RPBE//rev-vdW-DF2 gives the reaction Rh(EtCp)(chd)* → Rh(chd)* + (EtCp)* on Rh(111) precovered with 7.6 O per nm² (1.57 nm² cell, chd: 1,3-cyclohexadiene) (remark: the layer has a lower arrangement that the search missed; counts from the reactant's rearranged layer; the top may be too high, as its layer is in a higher form than the reactant's; the search may have missed a lower arrangement of the layer; the clean surface's value is doubtful; DFT didn't follow the whole path; it binds differently on the clean surface) a transition-state energy relative to that on the clean surface, both referenced to the gas phase of 0.99 eV.
DFT-r2SCAN predicts that interstitial Mg diffusion in TaC (Fm-3m, no. 225) (remark: not checked against measurements) has a migration barrier in all three dimensions of 1.68 eV and a transition-state solution energy of Mg, highest saddle, vs. elemental bulk Mg of 11.41 eV.
DFT-HSE06 gives a Si monovacancy near the interface between Si3N4 and Si(111) (site with 4 bonded Si neighbours, 3.7 Å into Si from interface 1) (remark: one site in one model; one charge is only metastable; the defect moves or rebonds away from this site; this method missed its lab check; includes rebonding) an ε_vert(+1→0) − EV(Si) of 0.76 eV, a lattice relaxation energy following the vertical +1 → 0 transition of 1.50 eV and a configuration coordinate displacement ΔQ for the +1/0 transition of 4.8 amu^½ Å.
PBEsol on rescaled r²SCAN geometries gives an isolated 1.17 nm thick (10-10) slab of Ru (P63/mmc, no. 194) (ordered hydrogen adlayer of 8.7 atoms per nm² on top of a slab of 10 atomic layers, each face cut at a plane of ruthenium 0.78 Å above the next plane) (remark: functionals differ widely on its moments) a maximum atomic magnetic moment of 0.15 μ_B, a min. on-site moment μ_min (negative if antiparallel to μ_max) of -0.01 μ_B and a net magnetic moment per 11-atom cell (sum of atomic moments) of 0.16 μ_B.